DFT results

tetragonal WMoGeSi3 (P4mm), neutral Ge-on-Mo antisite, 24 atoms per supercell by GGA-PBEsol → average DOS within approximately ±0.4 eV of the Fermi level 0.303 states/eV per atom
cubic W3Ru (Pm-3n), Nb dopant on a W site, site fraction 1/24 by r²SCAN+SOC → average DOS within approximately ±0.4 eV of the Fermi level 0.888 states/eV per atom
Ni2Ge3O8 (C2/m), (110) surface, 4.9 Å film by r²SCAN → net spin moment 0.31 μ_B/atom
tetragonal Mg4RhNi (P4/mmm), neutral Mg-on-Rh antisite, 24-atom cell, μi = μi(pure element) by r²SCAN → ΔEf 1.48 eV
Lu3Sc3Al2N (Fmm2) by r²SCAN → ΔHf -0.70 eV atom⁻¹
MoP2 (Cmc21), In substituting for Mo, 12.5% In by HSE → average DOS within approximately ±0.4 eV of the Fermi level 0.164 states/eV per atom
(110) tetragonal VPt4 surface (I4/m), film thickness 13.0 Å by rMS-RPBEl → vacuum work function 4.92 eV
(110) orthorhombic Sr2Ni3 surface (Cmce), film thickness 4.5 Å by PBEsol+DMFT → calculated Eg 0.00 eV
Zr2Ni3Ir (R-3m) by mBEEF → average DOS within approximately ±0.4 eV of the Fermi level 0.854 states/eV per atom
trigonal Rb2NaRhCl6 (P-3m1) by SG4 → ΔHf -1.40 eV atom⁻¹
tetragonal ordered PbSe0.75Te0.25 (I4/mmm), neutral Se-on-Te antisite, 32 atoms per supercell by r²SCAN → average outward breathing displacement of the defect's nearest neighbours -0.076 Å, maximum host-atom displacement 0.076 Å
tetragonal KCaAs (P4/nmm) by PET-OMAD-S (machine-learned potential) → modulus of rigidity (Hill average) 10.87 GPa, Hill Young's modulus EH 28.08 GPa, C11 45.44 GPa, C12 3.26 GPa, C13 17.13 GPa, C33 36.16 GPa
orthorhombic Y5Co2Pt (Fmmm), neutral Pt-on-Co antisite, 32 atoms per supercell by r²SCAN → average outward breathing displacement of the defect's nearest neighbours 0.166 Å, maximum host-atom displacement 0.166 Å
tetragonal Y3Pd2Ga (P4/mmm), Ti dopant on an Y site (8-fold site), site fraction 1/12 by r²SCAN → average DOS within approximately ±0.4 eV of the Fermi level 0.618 states/eV per atom
hexagonal Cr4InGeC2 (P-6m2) by MS0 → average DOS within approximately ±0.4 eV of the Fermi level 0.772 states/eV per atom
tetragonal Ni4Cu3 (I4/mmm) by HSE → net spin moment 0.38 μ_B/atom
ZrInSn (Cmcm), (001) surface, 6.2 Å film by v2-sregTM → average DOS within approximately ±0.2 eV of the Fermi level 0.710 states/eV per atom
Zr4AsSe5 (C2/m) by TM (remark: doubtful: it includes the strain energy of another functional's geometry) → ΔHf -1.36 eV atom⁻¹
tetragonal RhAl5 (I4/mcm), Cd dopant on an Al site (2-fold site), site fraction 1/20 by r²SCAN → a-axis length 6.363 Å, unit cell dimension c 9.888 Å, average distance from the dopant site to its 2 nearest neighbors 2.594 Å, volumetric strain based on volume per atom 1.464 %
orthorhombic tungsten(VI) oxide (Pbcn), Mg dopant on a W site, site fraction 1/8 by GGA-PBEsol (remark: doubtful) → substitutional energy 8.30 eV
W5As4 (I4/m) by r²SCAN → a-axis length 9.619 Å, unit cell dimension c 3.293 Å, density 13.29 g/cc, mean nearest-neighbour distance 2.525 Å, smallest interatomic separation 2.491 Å
(110) orthorhombic Hf3TiIn surface (Cmcm), film thickness 8.1 Å by HSE → calculated Eg 0.00 eV
tetragonal Pd2AuCu3 (P4/mmm) by HSE (remark: doubtful: it includes the strain energy of another functional's geometry) → ΔHf -0.20 eV atom⁻¹
tetragonal Ta2MnRu (P4/mmm) by MACE-MPA-0 (machine-learned potential) → modulus of rigidity (Hill average) 93.54 GPa, Hill Young's modulus EH 248.5 GPa, C11 379.9 GPa, C12 171.8 GPa, C13 182.6 GPa, C33 338.1 GPa